First-principles data

crystal & symmetry & functional & volume per atom [Å^3/atom] \\
\hline
Sn2GeSe4 & C2/m & DFT (LDA) & 24.7 \\
In₃RhCa₃Ge₂ & P6̄2m, no. 189 & DFT (r2SCAN) & 22.8 \\
ilmenite SnMgO₃ & - & vdW-DF3-opt2 & 11.5 \\
Sc3UCo6Ge2 & P3m1 & DFT (PBEsol) & 13.7 \\
CaPb4Te2Se3 & Cm & DFT (PBEsol) & 30.0 \\
La3LuCr4C2Si4 & Amm2 & PET-OMat-S (machine-learned potential) & 18.0 \\
Pt4CoNiCu8 & P2/m & PET-OMat-S (machine-learned potential) & 13.0 \\
Y₃Ca₂LiS₆ & C2/m, no. 12 & SG4 & 20.6 \\
CaHF & Pmc2₁, no. 26 & hybrid DFT (HSE06) & 12.3 \\
CdIn4As4Se & R3m & DFT (LDA) & 27.8 \\
Rh2Ir5Pt & C222 & DFT (r2SCAN) & 14.2 \\
SrMgAg2Ga2 & P-3m1 & PET-OMat-S (machine-learned potential) & 22.5 \\